Compound, Symmetry, Case, Method, Result
monoclinic Hf2Mo3Si4, P2_1/c, -, r²SCAN, volume 15.4 Å3/atom
cubic WMn2Si(110) surface, Fm-3m, d_slab = 8.1 Å, PBEsol, density of states within about 0.2 eV of the Fermi energy 0.951 states/eV per atom; spin polarization P close to the Fermi level -31.67 %; largest single-site spin moment (m_max) 1.148 Bohr magnetons